DFT results

Ca3Ag2Al7 (R-3m) by r2SCAN → energy of formation -0.34 eV/atom
Ru2IrSi3 (P4/mmm) by PET-OMAD-S (machine-learned potential) → energy of formation -0.62 eV/atom
Co6Pd (I4/mmm) by PET-OMat-S (machine-learned potential) → energy of formation 0.04 eV/atom
Al2In2AsSb3 (C2) by PBEsol → energy of formation -0.14 eV/atom
LaY2In3 (P4/mmm) by PBEsol → energy of formation -0.57 eV/atom
Pb3Sn2SeTe4 (Imm2) by LDA (remark: doubtful: it includes the strain energy of another functional's geometry) → energy of formation -0.34 eV/atom
CaSrZnBi2 (Cmc21) by PBEsol → energy of formation -0.66 eV/atom
Ta3V2Re6Si (Cmmm) by PBEsol → energy of formation -0.32 eV/atom
MnCo2Fe3 (P-3m1) by PET-OMat-S (machine-learned potential) → energy of formation 0.03 eV/atom
Tl5BiSe4 (C2/m) by PBEsol → energy of formation -0.33 eV/atom
CuAgO2 (I4122) by SevenNet-0 (machine-learned potential) → energy of formation -0.35 eV/atom
SnHgS2 (P-3m1) by LDA (remark: doubtful: it includes the strain energy of another functional's geometry) → energy of formation -0.29 eV/atom
CsRbNbCl4Br2 (I-4m2) by PBEsol → energy of formation -1.62 eV/atom
ZnCd5S5Se (P2) by r2SCAN → energy of formation -0.83 eV/atom
Ga5Al2N7 (Imm2) by HSE06 → energy of formation -0.81 eV/atom
CsZnI3 (C2/m) by MS0 (remark: doubtful: it includes the strain energy of another functional's geometry) → energy of formation -1.16 eV/atom
γ-ZrH by PET-MAD-S 1.6 (machine-learned potential) → energy of formation -0.47 eV/atom
ZrV2Ga4 (I4/mmm) by r2SCAN+D3(BJ)-ATM → energy of formation -0.49 eV/atom
Mg2ZnHgTe4 (Pm) by PET-OMAD-S+D3(BJ) (machine-learned potential) → energy of formation -0.45 eV/atom
Sc2IrAl (P4/mmm) by PBEsol → energy of formation -0.75 eV/atom
LaO3 (Cmcm) by TM (remark: doubtful: it includes the strain energy of another functional's geometry) → energy of formation -2.25 eV/atom
TaNbN (P-3m1) by r2SCAN → energy of formation -0.92 eV/atom
ordered InP0.25As0.75 (Pmn21) by PBEsol → energy of formation -0.19 eV/atom
PtCo2CuAl4 (I4/mmm) by HSE06 (remark: doubtful: it includes the strain energy of another functional's geometry) → energy of formation -0.66 eV/atom
PdAuAg (C2) by r2SCAN+SOC (remark: doubtful: it includes the strain energy of another functional's geometry) → energy of formation -0.12 eV/atom
MgHg2SSe2 (Cmc21) by LDA (remark: doubtful: it includes the strain energy of another functional's geometry) → energy of formation -0.57 eV/atom
Fe2CoNi3 (P-3m1) by PBEsol → energy of formation 0.01 eV/atom
Hf2NbSnS8 (P2/m) by rVV10 → energy of formation -1.21 eV/atom
Y3Ni2Zn (P4/mmm) by PET-OMat-S (machine-learned potential) → energy of formation -0.38 eV/atom
MnAlSi (I4mm) by PET-OMat-S (machine-learned potential) → energy of formation -0.42 eV/atom
In2GaAl2P3Sb2 (C2) by HSE06 → energy of formation -0.35 eV/atom
RhPt3 (R-3m) by MACE-MPA-0 (machine-learned potential) → energy of formation -0.01 eV/atom